Simulation summary

## α-cristobalite SiO2(101) with 4.9 single silanols per nm², band of the rock of SiH3 bonded to O (2 modes per cell) at the reacting site before the step O-SiH3* + H2O → O-SiH2(OH)* + H2 (earlier: SiH3(NiPr2) binds at O-H and loses NiPr2 as HNiPr2), 1.6 nm² cell
rev-vdW-DF2 results
remark: not checked against measurements
infrared intensity (per cell, field normal to the surface): 5.6 km/mol

## otherwise hydrogen-terminated Si(110) surface, band of the bend of SiH bonded to three Si (mixed with the bend of H bonded to Ge and Si; 2 modes per cell) at the reacting site after the step GeH3* → GeH* + H2(g) (at two bonded surface atoms (Si-GeH3 and Si-H)), simulation cell of 1.3 nm²
PBEsol results
remark: not checked against measurements; the product may have lower forms; rough, from few k-points
infrared intensity (per cell, summed over both in-plane directions): 540 km/mol

## dimerized Ge(100) slab (2×1 reconstruction, one terminal H per dimer atom), band of the umbrella of CH3 bonded to Si (3 modes per cell) at the reacting site after the step Ge-H* + SiMe3(NMe2) → Ge-SiMe3* + HNMe2, simulation cell of 1.3 nm²
PBEsol results
remark: not checked against measurements; the product may have lower forms
infrared intensity (per cell, field normal to the surface): 5.2 km/mol

## β-Si3N4(0001) with 6.0 NH2 and 6.0 NH per nm², band of the symmetric N-H stretch of weakly hydrogen-bonded NH2 bonded to Hf and Si (one mode per cell) at the reacting site after the step N-H* + Hf(OMe)4 → N-Hf(OMe)3* + MeOH, 1.5 nm² cell
r2SCAN+rVV10 results
remark: not checked against measurements; the product may have lower forms
infrared intensity (per cell, field normal to the surface): 0.1 km/mol